Computed values

| compound | symmetry | case | functional | remark | result |
|---|---|---|---|---|---|
| C adatom on free-standing monolayer 2H-WS₂ | - | - | HSE06 | the same atoms are lower as another defect; such sites, shapes and spins missed their lab check | q_Bader(C), charge state +1 -0.97 e; separation between the C atom and its closest neighbour, S, for q = 0 1.63 Å; h_C above the outer atomic plane (q = 0) 0.18 Å; q_Bader(C), charge state 0 -0.76 e; spin magnetic moment per supercell, charge state -1 1 μ_B; separation between the C atom and its closest neighbour, S, for q = -1 1.62 Å |
| beta-Ga2O3 | C2/m | C on O's site, on the 4i site with 3 Ga neighbours at a mean 1.87 Å | r²SCAN | - | Bader charge on C for defect charge state q = +4 1.27 e; Bader charge on C for defect charge state q = +3 0.62 e; Bader charge on C for defect charge state q = +2 0.27 e; Bader charge on C for defect charge state q = +1 -0.41 e; Bader charge on C for defect charge state q = 0 -0.81 e; Bader charge on C for defect charge state q = -1 -1.30 e |
| clean InN(0001) 2x2, In adatom model | - | neutral C atom on N's site, in-plane supercell area 1.30 nm² | r2SCAN+rVV10 | its electronic state is in doubt; the polar slab has an unscreened field | Bader charge of the C atom (in the fourth atomic layer) -1.55 e |
| substitutional C at the O site in an amorphous Ta₂O₅ stack between TiN(001) electrodes with 5.2 extra O/nm² | - | in the interfacial atomic layer of the electrode at interface 1, 1 Ta and 1 Ti nearest neighbours, areal density 8.6×10¹³ cm⁻² | LAK | one site in one model; the defect moves or rebonds away from this site | QTAIM atomic charge of C -0.88 e |
| cristobalite-like germanium(IV) selenide | I4̄2d | substitutional carbon impurity at the germanium site (C_Ge) | r2SCAN+rVV10 | - | Bader charge on C for defect charge state q = 0 -0.55 e; Bader charge on C for defect charge state q = -2 -0.55 e |
| wurtzite cadmium(II) sulfide | P6₃mc | substitutional carbon impurity at the sulfur site (C_S) | r2SCAN+rVV10 | this charge state isn't settled | Bader charge on C for defect charge state q = +2 -0.61 e |
| gallium mononitride | - | carbon interstitial (Cᵢ) | r²SCAN | - | Bader charge on C for defect charge state q = +4 1.59 e; Bader charge on C for defect charge state q = +2 0.70 e; Bader charge on C for defect charge state q = +1 0.25 e; Bader charge on C for defect charge state q = -1 -0.53 e |
| BN | F-43m | C on N's site | r²SCAN | - | Bader charge on C for defect charge state q = -1 -2.63 e |
| C_N in the TiN(001)/m-HfO₂(010)/TiN(001) stack | - | outermost electrode layer at interface 1, site coordinated by 5 Ti, 9.4×10¹³ cm⁻² | HSE06 | one site in one model | QTAIM atomic charge of C -1.84 e |
| indium monoarsenide | - | substitutional carbon impurity at the indium site (C_In) | r2SCAN+rVV10 | this charge state isn't settled | Bader charge on C for defect charge state q = +1 -0.77 e |
| interstitial C in a stack of amorphous Al2O3 between Mo(110) electrodes with 6.2 more O per nm² | - | in the electrode's outer plane at interface 1, 8.9×10¹³ per cm² | HSE06 | one site in one model | QTAIM atomic charge of C -1.47 e |